DFT results

Task: estimate the r2SCAN result for the (110) face of cubic NiGaGe in F-43m, no. 216 (non-spin-polarized).
Answer: work function 4.75 eV

Task: estimate the r²SCANh result for triclinic EuAg7Cd4InSn3Te12S4 in P1, no. 1.
Answer: density 5.69 g/cm³ and energy above competing phases 92 meV/atom

Task: estimate the r2SCAN result for rhombohedral ordered K0.5Na0.5TaO3 in R3, no. 146.
Answer: net moment 0.00 μB per atom

Task: estimate the r²SCAN+rVV10 result for monoclinic Ag8Cd3MnSn4Te12S4 in Pm, no. 6.
Answer: density 5.77 g/cm³, energy above competing phases 68 meV/atom and cohesive energy 3.05 eV/atom

Q: What does r2SCAN give for hexagonal NdB3N4 in P-62c, no. 190?
A: The energy of formation is -1.34 eV per atom.

Task: estimate the r2SCAN result for the (100) face of cubic LiGa2Al3O8 in P4_332, no. 212 (remark: may be polar).
Answer: surface energy 2.34 J/m²

Q: What does r²SCANh give for orthorhombic Na2B5C2N3 in C222_1, no. 20?
A: The volume is 10.8 Å³ per atom.

Task: estimate the r2SCAN result for tetragonal Au2Al3Pb in P4/nmm, no. 129.
Answer: shear modulus 25 GPa and Young's modulus 69 GPa

Task: estimate the r²SCAN+rVV10 result for RbKPbSnBr2Cl4 in P21/m.
Answer: energy of formation -1.61 eV per atom

Task: estimate the r2SCAN result for hexagonal ScTa2AlB4 in P6_3/mmc, no. 194.
Answer: net moment 0.00 μB per atom

Task: estimate the r2SCAN result for rhombohedral Sc2AsTe in R-3m, no. 166.
Answer: volume 22.9 Å³ per atom

Q: What does r²SCAN+D4 give for rhombohedral ErCl2 in R3m, no. 160?
A: The energy of formation is -2.37 eV per atom.

Q: What does r2SCAN give for rhombohedral Si4N5 in R-3, no. 148?
A: The shear modulus is 112 GPa and the Young's modulus is 284 GPa.

Q: What does r²SCAN, from the Fermi surface give for NbRh in P4/mmm?
A: The mean plasma frequency is 7.68 eV.

Q: What does r2SCAN give for trigonal RbLaYPt6 in P-3m1, no. 164?
A: The volume is 19.9 Å³ per atom.

Q: What does r2SCAN give for the (100) surface of AgIn23Sb8S48 in Pm (remark: may be polar)?
A: The surface energy is 0.24 J/m².

Q: What does RPBE give for the (010) surface of Zr2MoBN2 in Cmcm (slab: large)?
A: The adsorption energy of H by RPBE is -0.41 eV.

Q: What does HSE06 give for monoclinic Zn47Cr15Zr2N64 in Cm, no. 8?
A: The calculated band gap is 1.99 eV.

Q: What does r²SCAN, against HSE06's band edges give for P on the S site in monoclinic AgGaSeS in Cc, no. 9?
A: The defect's deepest level, from the nearer band edge is 0.85 eV, the defect's acceptor level, above the valence-band top is 0.85 eV, the defect's classical barrier to capture is 1.06 eV and the peak energy of the acceptor's emission is 0.80 eV.

Task: estimate the r²SCAN+rVV10 result for the (11-24) face of hexagonal FrRbS in P6_3/mmc, no. 194.
Answer: semilocal electron affinity 0.04 eV and semilocal ionisation energy 2.68 eV

Task: estimate the DD-RSH-CAM with spin-orbit coupling result for triclinic ZnGa3ON3 in P1, no. 1.
Answer: calculated excess of the least direct gap over the band gap by DD-RSH-CAM 0.00 eV

Task: estimate the r²SCAN+rVV10 result for the (001) face of tetragonal FrScO2 in P4/nmm, no. 129.
Answer: ionization potential 3.05 eV

Task: estimate the HSE06 result for SrLaMgFeO5 in P4mm.
Answer: energy of formation -2.70 eV per atom

Q: What does r²SCAN+rVV10 give for orthorhombic Mg2CdTe3 in Cmc2_1, no. 36?
A: The volume is 33.8 Å³ per atom.